Hg1 Mg3 Se8 Zn4 (space group P3m1, trigonal) | DFT (PBEsol) | lowest optical phonon at the zone centre (negative if imaginary): 17.41 cm⁻¹ | lattice thermal conductivity across the c axis at 300 K: 3.925 W/(m K)
Rh2CuTi3 (space group Cmmm), on the lattice of Rh2CuAl3 | r2SCAN meta-GGA | lowest optical phonon at the zone centre (negative if imaginary): -80.46 cm⁻¹
Si6 Ta2 Zr1 (space group C222, orthorhombic) | PET-OMat-S (machine-learned potential) | lowest optical phonon at the zone centre (negative if imaginary): 104.3 cm⁻¹
Al5P2As2Sb (space group R3m), at 3 GPa | r2SCAN meta-GGA | lowest optical phonon at the zone centre (negative if imaginary): 46.93 cm⁻¹
zinc-blende SiGe (space group F-43m), +3.6% uniaxial strain along [001] | r2SCAN meta-GGA | lowest optical phonon at the zone centre (negative if imaginary): 405.7 cm⁻¹
Hg1 Mg1 Se2 (space group Pmc21, orthorhombic) | r2SCAN meta-GGA | lowest optical phonon at the zone centre (negative if imaginary): 20.92 cm⁻¹
SnSe (tin selenide) (space group P21/m, monoclinic), at p = 1.5 GPa | DFT-LDA | lowest optical phonon at the zone centre (negative if imaginary): 39.27 cm⁻¹
Ir1 Nb1 (space group P2/m, monoclinic) | DFT (PBEsol) | lowest optical phonon at the zone centre (negative if imaginary): 86.74 cm⁻¹
Cu2 Na2 Te4 Zr1 (space group C2/m, monoclinic) | r2SCAN meta-GGA | lowest optical phonon at the zone centre (negative if imaginary): 27.52 cm⁻¹
C5 Si2 Ti1 W2 (space group R3m, rhombohedral), uniaxial strain ε = +3% along [0001] | r2SCAN meta-GGA | lowest optical phonon at the zone centre (negative if imaginary): 50.23 cm⁻¹
Ir2 Si1 (space group P-62m, hexagonal) | DFT (PBEsol) | lowest optical phonon at the zone centre (negative if imaginary): -58.74 cm⁻¹
Li2ZrI6 (space group R-3) | HSE06+D3 | lowest optical phonon at the zone centre (negative if imaginary): 45.94 cm⁻¹